Calculated properties

D019 WCo3 [P63/mmc], -3% uniaxial strain along [0001] by DFT-HSE06 (remark: doubtful) → energy relative to the unstrained structure 16.12 meV per atom, uniaxial stress (+ tensile, − compressive) -14.46 GPa
CdMgS5Zn3 [R3m], +1% isotropic strain within the (0001) plane by PET-OMat-S (machine-learned potential) → energy relative to the unstrained structure 1.564 meV per atom, direction-averaged in-plane stress σ_ip (positive for tension) 1.132 GPa
CSi7 [P-4m2], +1% isotropic strain within the (001) plane by DFT-r2SCAN → energy relative to the unstrained structure 2.242 meV per atom, direction-averaged in-plane stress σ_ip (positive for tension) 2.045 GPa
BiIn2Ni4SbTi4 [I-4], -1.5% isotropic strain within the (001) plane by SOGGA11 → energy relative to the unstrained structure 6.277 meV per atom, direction-averaged in-plane stress σ_ip (positive for tension) -3.254 GPa
stannite CdCu2SnTe4, [001] axis strained uniaxially by +0.8% by DFT (LDA) → energy relative to the unstrained structure 0.201 meV per atom, uniaxial stress (+ tensile, − compressive) 0.319 GPa
Ca5NbO6 [C2/m], -1.2% uniaxial strain along [100] by DFT-HSE06 → energy relative to the unstrained structure 1.247 meV per atom, uniaxial stress (+ tensile, − compressive) -2.411 GPa
LiNbO3-type LiO3Ta, +3% isotropic strain within the (0001) plane by vdW-DF-cx → energy relative to the unstrained structure 13.21 meV per atom, direction-averaged in-plane stress σ_ip (positive for tension) 6.256 GPa
AgAlMg2Se4 [I-42m], +1.6% isotropic strain within the (001) plane by BEEF-vdW → energy relative to the unstrained structure 1.814 meV per atom, direction-averaged in-plane stress σ_ip (positive for tension) 0.683 GPa
NNbO2Sr [I4cm], [110] axis strained uniaxially by +0.5% by r2SCAN+rVV10 → energy relative to the unstrained structure 0.265 meV per atom, uniaxial stress (+ tensile, − compressive) 1.279 GPa
HfS2Se2Sn [P-3m1], -1.5% isotropic strain within the (0001) plane by PET-MAD-S 1.6+D3(BJ) (machine-learned potential) → energy relative to the unstrained structure 5.280 meV per atom, direction-averaged in-plane stress σ_ip (positive for tension) -2.417 GPa
rhombohedral KNbO3 [R3m], [1-100] axis strained uniaxially by +0.5% by DFT-PBEsol (remark: doubtful: the cells may differ in a second way, such as a distortion that only some of them made, so their differences needn't come from the stated change) → energy relative to the unstrained structure 0.022 meV per atom, uniaxial stress (+ tensile, − compressive) 0.253 GPa
Ca3CdO4 [Pmmm], -1.5% biaxial strain in the (001) plane by DFT-PBEsol → energy relative to the unstrained structure 4.655 meV per atom, direction-averaged in-plane stress σ_ip (positive for tension) -3.783 GPa